At the PBEsol level, a sheet of TaSe2 (on the lattice of TaS2) shows a mean distance to the nearest neighbour of 2.571 Å, a height between the outermost atoms of 3.412 Å and a mean distance from the Se site to its 3 nearest neighbours of 2.571 Å.